DFT results

rhombohedral Sb (space group R-3m), Y substituting for Sb, 6.25% Y
functional: r²SCAN
remark: doubtful
cell parameter along the c axis: 11.40 Å

1T-PtS2 (space group P-3m1)
functional: rev-vdW-DF2
remark: doubtful: the k-mesh, or the interpolation on it, may be too coarse
cell parameter along the c axis: 5.007 Å
observed: a = 3.543, c = 5.039 Å (Cd(OH)2 type, 293 K, X-ray powder diffraction)

Pd₄In₃ (space group R3̄, no. 148), Ag_In, sublattice concentration 1/12
functional: r²SCAN
cell parameter along the c axis: 5.607 Å
average distance from the impurity site to the 14 nearest atoms: 3.000 Å
relative change in volume per atom: -0.930 %

ordered ZrSnS₁.₅Se₂.₅ (space group P3m1, no. 156), Te_Se (site 2 of 5), sublattice concentration 1/20
functional: r²SCAN+rVV10
remark: doubtful
cell parameter along the c axis: 24.47 Å

β-As2Te3 (space group R-3m), Y substituting for Te (3-fold site), 1 in 21
functional: r²SCAN+D3(BJ)
remark: doubtful
cell parameter along the c axis: 29.87 Å

V₂O₅ (space group Fdd2, no. 43)
functional: r²SCAN
remark: doubtful
cell parameter along the c axis: 5.527 Å

anatase TiO2 (space group I41/amd), As substituting for O, 1 in 20
functional: HSE
cell parameter along the c axis: 9.731 Å
average distance from the impurity site to the 3 nearest atoms: 2.431 Å
relative change in volume per atom: 6.409 %

ordered SnS₁.₈Se₀.₂ (space group P3m1, no. 156), In_Sn (site 5 of 5), sublattice concentration 1/15
functional: r²SCAN+D3(BJ)
remark: doubtful
cell parameter along the c axis: 29.85 Å

Ni4Mn3Fe (space group I4/mmm)
functional: GGA-PBEsol
remark: doubtful
cell parameter along the c axis: 6.442 Å

RuO3 (space group P6322), P substituting for O, 1 in 18
functional: r²SCAN
cell parameter along the c axis: 4.357 Å
average distance from the impurity site to the 2 nearest atoms: 1.588 Å
relative change in volume per atom: 4.169 %

Hf₂O (space group Pnnm, no. 58)
functional: r²SCAN
cell parameter along the c axis: 3.159 Å
density: 13.55 g/cm^3
average nearest-neighbor distance: 2.260 Å
average distance from Hf to its 3 nearest neighbors: 2.268 Å

ilmenite-type ZnSnO₃, P_Zn, 25% P doping
functional: r²SCAN
remark: doubtful
cell parameter along the c axis: 16.48 Å
relative change in volume per atom: 19.45 %

Y8SbTe4Se3 (space group R-3m), Br substituting for Te (site 1 of 2), 1 in 8
functional: r²SCAN
remark: doubtful
cell parameter along the c axis: 21.09 Å

Pb₃O₄ (space group P4₂/mbc, no. 135), P_O (site 1 of 2), sublattice concentration 1/16
functional: r²SCAN
cell parameter along the c axis: 6.716 Å
average distance from the impurity site to the 3 nearest atoms: 2.662 Å
relative change in volume per atom: 1.962 %

LaPdP (space group P63/mmc), Ba substituting for La, 1 in 8
functional: r²SCAN
remark: doubtful: the k-mesh, or the interpolation on it, may be too coarse
cell parameter along the c axis: 8.126 Å

CaRhF₆ (space group R3̄, no. 148), La_Ca, sublattice concentration 1/4
functional: r²SCAN
remark: doubtful: two programs disagree under PBEsol
cell parameter along the c axis: 14.85 Å